Computed values

* Rb3PbSn2Cl9 (space group P-3m1): r2SCAN+rVV10 m*_DOS (electrons) 0.68 m_0, effective density of states for electrons at T = 300 K 1.4e+19 cm⁻³, splitting between the lowest and second-lowest conduction bands 0.00 eV, valence-band hole effective mass 0.15 m_0, hole DOS effective mass 0.14 m_0, effective valence band density of states (300 K) 1.3e+18 cm⁻³
* Mg4PdPt2 (space group R-3m): DFT-r2SCAN real part of the relative permittivity at 633 nm -12, Im(ε) at 633 nm 14
* La2Rh3IrGe4 (space group P-4m2): DFT-r2SCAN mean Bader basin volume V_Bader of La 20.6 Å3, mean Bader basin volume V_Bader of Rh 19.7 Å3, mean Bader basin volume V_Bader of Ir 21.9 Å3, mean Bader basin volume V_Bader of Ge 15.9 Å3
* MnNi9Si2 (space group P4/mmm): DFT-r2SCAN unscreened intraband plasma energy 3.31 eV, lowest of the three principal unscreened plasma energies 3.16 eV, lowest plasmon excitation energy 19.02 eV, −ε1/ε2 at 633 nm 0.33, αs (opaque sample) 35 %, daylight transmission at 10 nm thickness 18 %
* La4NSe2S (space group P2/m): r2SCAN+rVV10 N(EF) 0.44 per eV per atom
* ZrRuC (space group P-62m): DFT-r2SCAN Ru quadrupolar coupling magnitude 17.6 MHz, highest Ru NQR frequency 4.99 MHz
* Cs2Mg3MoF12 (space group C2/m): r2SCAN+U molybdenum site moment 1.10 μB
* C10H21Cl2N3OPt (space group P-1): DFT-r2SCAN r2SCAN band gap before spin-orbit correction 3.71 eV
* SrYNiO4 (space group I4mm): r2SCAN+U compression modulus 154 GPa
* CaCu3Co4O12 (space group Im-3): r2SCAN+U electric field gradient (EFG) Vzz at calcium nuclei 0.21 ×10²¹ V/m², Ca-site field-gradient asymmetry parameter 0.15, Ca quadrupolar coupling magnitude 0.209 MHz, highest Ca NQR frequency 0.045 MHz, electric field gradient (EFG) Vzz at copper nuclei -13.4 ×10²¹ V/m², Cu-site field-gradient asymmetry parameter 0.14
* K2CuBr4 (space group P4/mmm): r2SCAN+U+rVV10 average K Bader charge 0.85 e, average Cu Bader charge 0.75 e, average Br Bader charge -0.61 e
* Mg3InTe4 (space group I-42m): r2SCAN+rVV10 N(EF) including spin-orbit coupling 0.43 per eV per atom